First-principles data

* Al2PI (P-6m2, No. 187): rev-vdW-DF2 computed E_gap 0.00 eV